When the reaction Rh(CH2CHCH2)(CO)2(g) + SiH4(g) → Rh(SiH3)(CO)2(g) + CH3CHCH2(g) is calculated with CCSD(T)//ωB97X-D3(BJ) (remark: not checked against measurements; its basis overbinds saddles with such heavy atoms, so the barrier is probably too low), the enthalpy of the singlet transition state for step 1 of 2 relative to the separated reactants at 298 K is 21.2 kJ mol⁻¹.